Within HSE, F on O's site next to Ti on Hf's site in monoclinic HfO2 (P21/c) is found to have a binding energy Eb (F_O^{•} + Ti_Hf^{×} ⇌ (F_O-Ti_Hf)^{•}, energy cost of separating the pair) of 0.12 eV, a binding energy Eb (F_O^{•} + Ti_Hf′ ⇌ (F_O-Ti_Hf)^{×}, energy cost of separating the pair) of 0.56 eV and a binding energy Eb (F_O^{•} + Ti_Hf′′ ⇌ (F_O-Ti_Hf)′, energy cost of separating the pair) of 0.95 eV.